* orthorhombic LiZrCu2Au2 in Imm2: r²SCAN (remark: doubtful) lattice parameter b 5.459 Å
* AgTeCl2F4 in I4/mmm: PET-MAD-S 1.6 (machine-learned potential) (remark: doubtful: the cell and its end members may not have kept one structure) enthalpy of mixing ΔH_mix from the Fm-3m end members AgTeF6 and AgTeCl6 -12.13 meV/atom
* SbNbSe4 in C2/m, sheet, 2 layers: LDA (remark: doubtful: the cells may differ in a second way, such as a distortion that only some of them made, so their differences needn't come from the stated change) density of electronic states g(E) within roughly 0.2 eV on either side of the Fermi level 0.182 states/eV per atom
* tetragonal RuNbO4 in P-421m: SevenNet-0 (machine-learned potential) formation energy per atom -1.8 eV/atom
* tetragonal HfTiSi in P4/nmm, (101) facet, slab thickness = 9.9 Å: rev-vdW-DF2 electron work function 3.4 eV
* BiInSb2Se6 in Cm, sheet, 2 layers: rVV10 (remark: doubtful) E_vac − E_VBM 5.5 eV
* CaPtGa in P-6m2, (11-20) surface, 8.6 Å film: HSE06 theoretical bandgap energy 0.0 eV
* trigonal MgCd5S6 in P3m1, neutral Vac_Cd (site 5 of 5), 48-site supercell, all Δμ = 0 relative to the elemental phases: PBEsol+D3 (remark: doubtful: it includes the strain energy of another functional's geometry) energy of formation 4.5 eV
* thortveitite (Sc2Si2O7) in C2/m, Re substituting for Sc, 1 in 8: r²SCAN total spin magnetic moment of the cell 2 μB
* cubic W in Pm-3n, substitutional vanadium impurity (12-fold site), 1/32 substitution: MACE-MPA-0 (machine-learned potential) substitution energy E_sub -0.4 eV
* orthorhombic Cu2SiSe3 in Imm2: PBEsol minimum optical phonon frequency ω_min at the Γ point (imaginary modes negative) 51.74 cm-1
* rhombohedral Sc8As3Te3Se in R-3m, neutral Te_i, 30-site supercell, all Δμ = 0 relative to the elemental phases: SCAN+rVV10 (remark: doubtful: it includes the strain energy of another functional's geometry) energy of formation -3.5 eV